1. ordered In0.75Al0.25N [Cm, #8]: r2SCAN + SOC (remark: The undoped crystal's own electrons and holes change the coefficient by 10 μV/K or more up to 10¹⁹ per cm³ at 900 K, and the second set's often at heavier doping and lower temperature too. Those values, of which some even have their sign reversed, hang on the gap, and on giving electrons and holes the same relaxation time. r2SCAN usually makes a gap too narrow. HSE06 gives these bands a gap of 1.42 eV) Seebeck coefficient along the most conductive principal axis at 600 K without doping -433 μV K⁻¹, Seebeck coefficient along the most conductive principal axis at 900 K without doping -300 μV K⁻¹, thermopower S at 600 K (undoped, direction of second-highest electrical conductivity) -584 μV K⁻¹, thermopower S at 900 K (undoped, direction of second-highest electrical conductivity) -387 μV K⁻¹, thermopower S at 600 K (undoped, direction of third-highest electrical conductivity) -529 μV K⁻¹, thermopower S at 900 K (undoped, direction of third-highest electrical conductivity) -337 μV K⁻¹
2. La3Ga3Al2SnO14 [P321, #150], hole carriers: HSE06 + SOC S (300 K, doping 1e+18 cm⁻³) 716 μV K⁻¹, S (300 K, doping 1e+19 cm⁻³) 518 μV K⁻¹, S (300 K, doping 1e+20 cm⁻³) 322 μV K⁻¹, S (300 K, doping 1e+21 cm⁻³) 143 μV K⁻¹